Simulation summary

compound; space group; system; method; remark; result
CuNb2S5O; P1; +3% [010] uniaxial strain; r2SCAN+rVV10; -; atomic volume 21.0 Å³ per atom
HgMg2S2Se; R3m; -; HSE06; -; minimum optical phonon frequency ω_min at the Γ point (imaginary modes negative) 39.42 cm⁻¹
NbAs2 (niobium diarsenide); C2/m; +1% (001) biaxial strain; optPBE-vdW; -; "energy relative to the unstrained structure 2.835 meV per atom; average in-plane stress (tensile positive) 2.475 GPa"
SiGe4C; P3m1; -; GFN1-xTB (tight binding); without LO-TO splitting; ω_max(Γ) 525 cm⁻¹